Computed values

MgHgZn<sub>2</sub>O<sub>4</sub> (P3m1, trigonal), (11-20) facet, d<sub>slab</sub> = 6.7 Å
functional: MACE-MPA-0 (machine-learned potential)
surface energy: 0.7 J m⁻²

Hg<sub>5</sub>Se<sub>2</sub>Te<sub>3</sub> (R3m, rhombohedral), (11-20) facet, d<sub>slab</sub> = 9.2 Å
functional: PBEsol+D3(BJ)
remark: doubtful: it includes the strain energy of another functional's geometry
surface energy: 0.4 J m⁻²

ScNbGa<sub>2</sub>Sb<sub>2</sub> (Amm2, orthorhombic), (010) facet, d<sub>slab</sub> = 7.9 Å
functional: PBE
remark: doubtful: it includes the strain energy of another functional's geometry
surface energy: 0.9 J m⁻²

LaRhSi<sub>3</sub> (I4mm, tetragonal), (100) facet, d<sub>slab</sub> = 10.6 Å
functional: r²SCAN
surface energy: 1.2 J m⁻²